compound  space group  theory  computed band gap E_g [eV]  experiment
Be2Nb  P6/mmm, no. 191  MS-B86bl  0.00  Be2Nb (cubic, Fd-3m): band gap 0 eV (a metal, no gap)
Nb3Ru  P4/mmm, no. 123  HISS  0.00  -